{"formula": "uncovered (0001) face of ruthenium", "case": "C atom (bonded to 2 H, C and Si) of intact adsorbed Si(nPr)Cl3, coverage 0.99 per nm²", "xc": "PBEsol ΔSCF on r2SCAN+rVV10 geometries", "remark": "its lab check passed, but had no case like this; at best metastable, as a reacted form is lower", "binding energy E_b of the carbon 1s level with respect to the Fermi energy after calibration to one experimental line [eV]": 284.50}
{"formula": "non-crystalline Ga2O3", "case": "Ga atom (bonded to 6 O; 3.98 Å from the defect) at interstitial H (charge +1; as a hydroxyl; nearest metals Ga at 2.4 Å, Ga at 2.5 Å, Ga at 2.7 Å, Ga at 3.1 Å and Ga at 3.3 Å)", "xc": "LAK on r2SCAN geometries", "remark": "such values missed their lab check; a learned potential made the glass; includes a lasting rearrangement of the glass", "⁷¹Ga quadrupole coupling C_Q (eQV_zz/h) [MHz]": -11.1}
{"formula": "baddeleyite (O2Zr)", "case": "oxygen vacancy adjacent to nitrogen at the oxygen position (V_O–N_O), in its lowest form at each charge", "xc": "HSE06 hybrid DFT", "remark": "not checked against measurements", "(+/0) thermodynamic transition level above the valence band edge [eV]": 4.01, "pressure coefficient of ε(+1/0) − E_V [meV/GPa]": -4, "pressure coefficient of the energy separation from the (+1/0) level up to the CBM [meV/GPa]": 1}
{"formula": "Mg + Mn system (two neutral atoms in free space)", "case": "lowest electronic state found, spin-unrestricted", "xc": "scalar-relativistic Hartree-Fock", "remark": "unlike r2SCAN's", "2M_S at R = 0.3 Å": 3, "2M_S at R = 0.35 Å": 3, "2M_S at R = 0.9 Å": 3, "2M_S at R = 1 Å": 3, "2M_S at R = 1.1 Å": 3, "2M_S at R = 1.2 Å": 5}
{"formula": "In-Ga-Zn oxide (amorphous, 5:1:6 metal atomic ratio)", "case": "Zn atom (bonded to 6 O; to 5 O without the defect; 2.45 Å from the defect) at interstitial H (charge -1; as a hydroxyl; nearest metals Zn at 2.5 Å, In at 2.6 Å, In at 2.6 Å, Ga at 2.7 Å and Zn at 2.9 Å)", "xc": "HSE06 on r2SCAN geometries", "remark": "such values missed their lab check; a learned potential made the glass; it may ionize in a larger cell; metals trap two of the electrons, and in HSE06 such forms are almost never as stable as charge +1", "⁶⁷Zn NQCC (C_Q) [MHz]": 5.0}
{"formula": "3C-CSi", "case": "zirconium at the carbon position (Zr_C), charge +2, Zr relaxed off the site, like an interstitial beside a vacancy, no free-carrier scattering, 1e20 defects/cm³", "xc": "PBEsol (partly with r2SCAN force constants) + T-matrix and Boltzmann transport", "remark": "the same calculation in r2SCAN missed its lab check on dopants that give free carriers; the defect's scattering is probably a little low; may not be converged in the phonon mesh; from a small supercell, whose images affect the defect strongly", "κ_L (300 K, defect IFC perturbation only) [W m⁻¹ K⁻¹]": 174}
{"formula": "gaseous NCl3", "case": "name: nitrogen trichloride", "xc": "PBE0-D3(BJ)//ωB97X-D3(BJ)", "remark": "not checked against measurements", "adiabatic ionisation potential (AIP) [eV]": 9.38, "vertical electron affinity (VEA) [eV]": 1.14, "adiabatic EA (large bond elongation in the anion) [eV]": 2.48, "VDE at the anion's greatly elongated equilibrium geometry [eV]": 3.62}
{"formula": "Ca-doped polar orthorhombic (Pca2_1) Hf0.5Zr0.5O2 with Ca on 3.12% of cation sites, compensating vacancies on 1.56% and uncompensated vacancies on 1.56% of the O sites", "case": "stress-free, one quasi-random Zr16Hf15CaO62 cell, uniform polarization reversal with oxygen crossing the cation planes, through Pbcm", "xc": "DFT-LDA", "remark": "not checked against measurements", "energy barrier for polarization reversal [meV per formula unit]": 146.6, "ΔE between final and initial polarization states, E_final − E_initial, with dopants kept on their original sites [meV per formula unit]": 9.6, "P_sp (half the switching charge along c) [μC/cm2]": 66.4}
{"formula": "electron-attachment-induced cleavage of vapor-phase AlI3 into neutral AlI2 and the atomic iodine anion", "xc": "ωB97M-V//ωB97X-D3(BJ)", "remark": "not checked against measurements", "reaction threshold energy from thermochemistry at 0 K [eV]": 0.38}
{"formula": "interstitial O in amorphous In-Ga-Zn oxide (In:Ga:Zn = 1:4:1)", "case": "at a site where it rests at charge 0 as a peroxide ion, with O bonded to Ga at 1.96 Å, In at 2.28 Å, and O bonded to Ga at 1.97 Å, Ga at 2.11 Å, Fermi level at the conduction band minimum, against ½O2", "xc": "HISS", "remark": "a learned potential made the glass; not checked against measurements, and a related check on crystals missed; one site in one model", "defect formation energy E^f[X^q] for q = 0 [eV]": 0.70, "defect formation energy E^f[X^q] for q = -2 [eV]": -2.23}
{"formula": "In-Ga-Zn oxide (amorphous, 2:1:1 metal atomic ratio)", "case": "In atom (with a share of the trapped electrons; neighbours O at 2.12, 2.15, 2.18 and 2.29 Å; nearest metal Ga at 2.66 Å; 1.68 Å from the defect) at an O vacancy holding one H (charge -1; as H on metal; the missing O was bonded to 3 In and 1 Zn; nearest metals Ga at 1.6 Å, In at 1.7 Å, In at 2.4 Å, Zn at 3.0 Å and In at 3.6 Å)", "xc": "r2SCAN meta-GGA", "remark": "not checked against measurements; a learned potential made the glass; metals trap two of the electrons, and in HSE06 such forms are almost never as stable as charge +1; without the cell's charged background, about 0.2 eV higher per unit of positive charge; with the core hole its sign may differ", "initial-state In 1s core-level binding energy shift relative to the In average in the defect-free film [eV]": 0.04, "In 1s binding energy shift without final-state effects, relative to the same atom in the absence of the defect [eV]": 0.32}
{"formula": "AlCl3 adsorbed on bare NiAl(110)", "case": "coverage 1.08 per nm², intact", "xc": "r2SCAN+rVV10", "minimum Cl-Al distance between adsorbate Cl and surface Al [Å]": 2.45, "minimum Al-Ni distance between adsorbate Al and surface Ni [Å]": 2.32, "largest change in Al-Cl bond length on adsorption [Å]": 0.187}
{"formula": "single Tl atom inserted into an amorphous SiCN:H network with 39 at.% H", "case": "mean over cells' lowest sites", "xc": "DD-PBE0 on r2SCAN geometries", "remark": "not checked against measurements; the glass is a bond-switching model; this method may prefer other sites; a charge between them is left out, as it didn't stay on the guest", "(3+/+) thermodynamic transition level above the valence band edge [eV]": 0.69}
{"formula": "Ge(111) surface with each topmost Ge atom bonded to one H atom", "case": "etch step (*Ge)3Ge(OH) + HF(g) → (*Ge)2GeF(OH) + *GeH (HF breaking the Ge-Ge back bond), 1.25 nm² cell", "xc": "transition-state theory on rev-vdW-DF2//r2SCAN+rVV10", "remark": "r2SCAN+rVV10 missed its lab check on barriers", "log10 k (k in s⁻¹, reaction from the adsorbed state, 25 °C)": -19.9, "log10 k (k in s⁻¹, reaction from the adsorbed state, 250 °C)": -5.9, "log10 k (k in s⁻¹, reaction from the adsorbed state, 600 °C)": 1.6}
{"formula": "carbon-depositing step CH3C* → CH3* + C* on the (111) face of molybdenum", "xc": "harmonic transition-state theory on r2SCAN+rVV10//rev-vdW-DF2", "remark": "the same calculation in rev-vdW-DF2 missed its lab check on barriers", "base-10 logarithm of the forward reaction rate constant in s⁻¹ at 200 °C": 2.1, "base-10 logarithm of the forward reaction rate constant in s⁻¹ at 300 °C": 4.1, "base-10 logarithm of the forward reaction rate constant in s⁻¹ at 400 °C": 5.5, "log₁₀(k_−1/s⁻¹), reverse step, per site with θ = 1 for each reacting adsorbate, T = 300 °C": 2.9}
{"formula": "α-cristobalite SiO2(101) with 4.9 single silanols per nm²", "case": "reaction O-H* + SiMe2(NMe2)2 → O-SiMe2(NMe2)* + HNMe2 (first ligand exchange), 1.63 nm² cell", "xc": "r2SCAN+rVV10", "bond distance of the new Si-O bond in the product state [Å]": 1.69}
{"formula": "zinc-blende Ge0.5Si0.5", "sg": "F-43m", "case": "bromine at the germanium position (Br_Ge)", "xc": "HSE06 hybrid DFT", "remark": "a lower state may be missing", "emission linewidth at room temperature for hole capture by the 0 charge state [eV]": 0.25}
{"formula": "gas-phase reaction Ga(acac) + H2O → Ga(OH) + Hacac", "case": "acac: acetylacetonato", "xc": "transition-state theory on r2SCAN-D4//ωB97M-V", "remark": "not checked against measurements; the saddle lies below the separated products; the barrier from the reactants' complex may be much higher", "log10(k′/s⁻¹), with k′ the pseudo-first-order rate constant at 100 Pa co-reactant and 200 °C": 2.3, "log10(k′/s⁻¹), with k′ the pseudo-first-order rate constant at 100 Pa co-reactant and 300 °C": 2.4, "log10(k′/s⁻¹), with k′ the pseudo-first-order rate constant at 100 Pa co-reactant and 400 °C": 2.4}
{"formula": "adsorbed Cu monomer on fully Cl-capped Si(111) (one Cl per topmost Si)", "xc": "rev-vdW-DF2", "remark": "the same calculation in r2SCAN+rVV10 missed its lab check on barriers", "surface migration energy by the hopping mechanism, easiest direction [eV]": 0.108}
{"formula": "low-density non-crystalline InGaZnO4 (mass density 5.24 g/cm³)", "case": "Ga atom (bonded to 4 O at 1.81 to 1.86 Å) (the higher in coupling of 2 such), defect-free, quenched sample 8", "xc": "r2SCAN with semicore states", "remark": "such values missed their lab check; a learned potential made the glass", "⁷¹Ga quadrupole coupling C_Q (eQV_zz/h) [MHz]": 19.4}
{"formula": "OZn", "case": "gallium at the zinc position (Ga_Zn), charge +1, no free-carrier scattering, 1e20 defects/cm³, averaged over directions", "xc": "HSE06 (partly with r2SCAN force constants) + T-matrix and Boltzmann transport", "remark": "the same calculation in r2SCAN missed its lab check on dopants that give free carriers; the defect's scattering is probably a little low", "suppression of the phonon thermal conductivity at room temperature [%]": 7.6, "thermal resistivity increment ΔW (300 K) [m K/kW]": 1.5}
{"formula": "bare TiN(100) + 5.6 O/nm²", "case": "recoil ejection of O from the surface, kick along the outward normal to the O atom, which has 2 O-Ti bonds to the surface and is outermost, 0.71 nm² cell at 0 K", "xc": "r2SCAN molecular dynamics", "remark": "not checked against measurements; from the kinematics of one elastic head-on hit from behind, so not a sputtering threshold", "minimum He projectile energy E_min for the threshold recoil [eV]": 15.0, "minimum Ne projectile energy E_min for the threshold recoil [eV]": 9.75, "minimum Ar projectile energy E_min for the threshold recoil [eV]": 11.8, "minimum Kr projectile energy E_min for the threshold recoil [eV]": 17.9, "minimum Xe projectile energy E_min for the threshold recoil [eV]": 24.8, "electron energy at which the maximum energy transfer T_max equals the threshold recoil energy [keV]": 65.9}
{"formula": "an isolated pair of neutral Li and Hf atoms", "case": "lowest electronic state found, relative to the separate atoms", "xc": "scalar-relativistic LDA", "remark": "not checked against measurements; lacks spin-orbit coupling, which matters here", "interaction energy ΔE_int at 2.2 Å [eV]": -0.649, "interaction energy ΔE_int at 2.4 Å [eV]": -0.948}
{"formula": "electron-attachment-induced cleavage of vapor-phase ZrF3Cl into neutral ZrF3 and the atomic chlorine anion", "xc": "r2SCAN-D4//ωB97X-D3(BJ)", "remark": "not checked against measurements", "reaction threshold energy from thermochemistry at 0 K [eV]": 1.55}